Simulation summary

Formula, Space group, Case, Functional, Remark, Result
Au, -, "film, in (111) orientation,, roughly 12 angstroms thick", WC, -, DOS near EF (about ±0.2 eV) 0.312 states/eV per atom
SnHfSe₄, P2/m, "nanosheet, 3-layer slab", r2SCAN+D3(BJ), -, DOS near EF (about ±0.2 eV) 0.187 states/eV per atom
NiCoMn₂, P4/mmm, -, BLYP, -, DOS near EF (about ±0.2 eV) 0.846 states/eV per atom; average Fermi velocity 2.550 10⁵ m/s; spin polarization near the Fermi level 41.74 %; maximum atom-resolved spin moment 3.114 Bohr magnetons
monoclinic Nb6C5, C2/m, "(110) surface, 13.5 Å film", BLYP, -, DOS near EF (about ±0.2 eV) 0.435 states/eV per atom
ordered Ga₀.₅Al₀.₅(100) surface, Cmmm, 14.2 Å slab, PBEsol, -, DOS near EF (about ±0.2 eV) 0.383 states/eV per atom
ZrSi, -, "film, in (010) orientation,, ~10 Å thick, outermost Zr replaced by Pd", PBE, -, DOS near EF (about ±0.2 eV) 0.442 states/eV per atom
TiTaSi2, P-6m2, "(010) surface, 7.3 Å film", vdW-DF-cx, -, DOS near EF (about ±0.2 eV) 0.777 states/eV per atom
CoNiAl2, P4/mmm, "(110) surface, 8.0 Å film", WC, -, DOS near EF (about ±0.2 eV) 0.608 states/eV per atom
Cr, -, "(111) film, about 11 Å thick, with Co for the outermost Cr", PBEsol, -, DOS near EF (about ±0.2 eV) 0.862 states/eV per atom; spin polarization near the Fermi level -3.38 %; maximum atom-resolved spin moment 1.230 Bohr magnetons
CsCl-type AlNi(110) surface, -, 8.1 Å slab, PBE, -, DOS near EF (about ±0.2 eV) 0.497 states/eV per atom
Ta₂HfC₃, I4/mmm, -, vdW-DF-cx, -, DOS near EF (about ±0.2 eV) 0.292 states/eV per atom
NiFeMn, I4mm, -, PBEsol, doubtful, DOS near EF (about ±0.2 eV) 1.195 states/eV per atom; average Fermi velocity 2.699 10⁵ m/s; spin polarization near the Fermi level -15.04 %; maximum atom-resolved spin moment 1.747 Bohr magnetons
IrLaGe₃, I4mm, -, optB88-vdW, -, DOS near EF (about ±0.2 eV) 0.281 states/eV per atom
RuRhCoAl3, Amm2, "(010) surface, 8.3 Å film", PBEsol, -, DOS near EF (about ±0.2 eV) 0.718 states/eV per atom
B27 TiSi(010) surface, -, 10.9 Å slab, PBE, -, DOS near EF (about ±0.2 eV) 0.558 states/eV per atom
VCrAs2, Pmc21, "(010) surface, 6.2 Å film", r2SCAN, -, DOS near EF (about ±0.2 eV) 0.811 states/eV per atom
TiPtSi2, Pmn21, "(100) surface, 8.0 Å film", LDA, -, DOS near EF (about ±0.2 eV) 0.486 states/eV per atom
WSi₂, -, "film, in (0001) orientation,, ~9 Å thick, outermost Si replaced by Sn", PBEsol, -, DOS near EF (about ±0.2 eV) 0.704 states/eV per atom
B2CTe, P3m1, "sheet, 3 layers", rev-vdW-DF2, "doubtful: differences from other cells or methods may come from unequal k-meshes, smearings or other settings", DOS near EF (about ±0.2 eV) 0.261 states/eV per atom
NiCoSi₄(100) surface, C2/m, 6.2 Å slab, PBE, doubtful, DOS near EF (about ±0.2 eV) 0.227 states/eV per atom
Ni2MnGa, I4/mmm, "(100) surface, 7.6 Å film", PBE, -, DOS near EF (about ±0.2 eV) 0.725 states/eV per atom; spin polarization near the Fermi level -13.00 %; maximum atom-resolved spin moment 3.775 Bohr magnetons
PbBa, Cmcm, -, PBE, -, DOS near EF (about ±0.2 eV) 0.430 states/eV per atom
AgW₃(010) surface, Cmmm, 4.4 Å slab, r2SCAN+rVV10, -, DOS near EF (about ±0.2 eV) 0.997 states/eV per atom
C40 VSi2, P6422, -, LDA, -, DOS near EF (about ±0.2 eV) 0.591 states/eV per atom
NiFe₅(010) surface, Cmmm, 5.9 Å slab, PBE, -, DOS near EF (about ±0.2 eV) 0.897 states/eV per atom; spin polarization near the Fermi level -45.07 %; maximum atom-resolved spin moment 2.829 Bohr magnetons
ordered PtIn₁.₅Al₀.₅(010) surface, Cmmm, 18.8 Å slab, LDA, -, DOS near EF (about ±0.2 eV) 0.423 states/eV per atom
HfVSi4, Amm2, "(010) surface, 5.4 Å film", PBE, -, DOS near EF (about ±0.2 eV) 0.715 states/eV per atom
MoNbS₄, Cm, "nanosheet, 3-layer slab", vdW-DF-C09, -, DOS near EF (about ±0.2 eV) 0.505 states/eV per atom
MoP, P-6m2, -, MS2, -, DOS near EF (about ±0.2 eV) 0.373 states/eV per atom; average Fermi velocity 6.385 10⁵ m/s
NiFeTe₂(112̄0) surface, P3̄m1, 7.8 Å slab, r2SCAN, doubtful, DOS near EF (about ±0.2 eV) 0.800 states/eV per atom
Zr₅C₂N₃(100) surface, C2/m, 14.6 Å slab, PBE, -, DOS near EF (about ±0.2 eV) 0.250 states/eV per atom
Ag, -, "(0001) film, about 14 Å thick, with Rh for the outermost Ag", LDA, -, DOS near EF (about ±0.2 eV) 1.169 states/eV per atom; spin polarization near the Fermi level -36.92 %